DFT results

## C5H5BrClN in Pca21, at 1.5 GPa
r2SCAN+D3(BJ) results
remark: without LO-TO splitting
top optical phonon: 3245 cm-1

## tetragonal Nb6 Ta1 in I4/mmm
MACE-MPA-0 (machine-learned potential) results
remark: without LO-TO splitting
top optical phonon: 208 cm-1